dissociation of adsorbed HCHO into adsorbed CH2 and O on Mo(110) with 1.7 preadsorbed ethylbenzene molecules per nm², 1.75 nm² cell, PhEt: ethylbenzene by harmonic transition-state theory on rev-vdW-DF2 (remark: this method missed its lab check on clean surfaces' barriers; the search may have missed a lower arrangement of the layer; any barrier to entering the layer is left out) → decadic logarithm of the reactive sticking coefficient at 300 °C in the absence of blocking by the layer 0.0
Si2H6(ads) → SiH3SiH2(ads) + H(ads) on Rh(211) at a Cl precoverage of 5.6 nm⁻², A = 1.07 nm² by harmonic transition-state theory on optB88-vdW//rev-vdW-DF2 (remark: the same calculation in rev-vdW-DF2 missed its lab check on clean surfaces' barriers; the saddle has no imaginary mode on a rigid slab; the saddle is mainly another motion than the bond's breaking) → decadic logarithm of the reactive sticking coefficient at 300 °C in the absence of blocking by the layer -0.7
elementary step *HCOOH → *HCOO + *H on Ru(0001) in the presence of 1.9 adsorbed MeCp per nm², A = 1.59 nm² by harmonic transition-state theory on optB88-vdW//rev-vdW-DF2 (remark: the same calculation in rev-vdW-DF2 missed its lab check on clean surfaces' barriers; any barrier to entering the layer is left out) → decadic logarithm of the reactive sticking coefficient at 300 °C in the absence of blocking by the layer 0.0